DFT results

Q: What does HISS give for Sn on Ga's site near the interface of amorphous Al2O3 on amorphous InGa3Zn2O8 (0.7 Å into the amorphous InGa3Zn2O8 from interface 1, at a site bonded to 4 O) (remark: one site in one model; shallow levels aren't counted; includes a wider rearrangement of the stack)?
A: The equilibrium charge state for EF = E_VBM of a-InGa3Zn2O8 is 1 e and the most stable charge state when EF lies at the CBM of a-InGa3Zn2O8 is -1 e.

Q: What does HISS give for In on Hf's site near the interface of amorphous HfO2 on amorphous InGa3Zn2O8 (2.2 Å into the amorphous HfO2 from interface 2, at a site bonded to 6 O) (remark: one site in one model; shallow levels aren't counted)?
A: The equilibrium charge state for EF = E_VBM of a-InGa3Zn2O8 is 1 e and the most stable charge state when EF lies at the CBM of a-InGa3Zn2O8 is -1 e.